We ran DFT-PBEsol on a neutral indium vacancy defect (v_In) in w-InN (36-atom host supercell, In-rich regime) and found that its ΔEf is 6.6 eV. We ran DFT-r2SCAN on S substituting for N in Ba6PdN (space group R-3) (1 in 4) and found that its density of states within about 0.4 eV of the Fermi energy is 0.958 states/eV per atom. We ran MS2 on a neutral arsenic-on-gallium antisite (As_Ga) (site 4 of 4) in monoclinic ordered Ga0.8Al0.2As (space group Cm) (supercell of 30 atoms) and found that its calculated energy gap between occupied and unoccupied states is 0.484 eV. When triclinic Mg2Pt3Pd8 (space group P-1) is calculated with DFT-PBEsol, the average volume per atom is 15 A^3/atom.